DFT results

hybrid DFT (HSE06) predicts that PbZr8Ge7O32 (I-4) (spin-paired calculation) has a cell volume per atom of 10.6 Å³/atom.

DFT (r2SCAN) gives the Sr3Bi2O(150) surface (Cmcm) a workfunction of 3.33 eV.

r²SCAN+rVV10 gives NaAg3TiTe4 (P-43m) a theoretical density of 5.39 g/cm3 and a cohesive energy per atom of 3.33 eV per atom.

PBE0 predicts that Ca7MgF16 (Fm-3m) has a calculated energy band gap of 9.78 eV.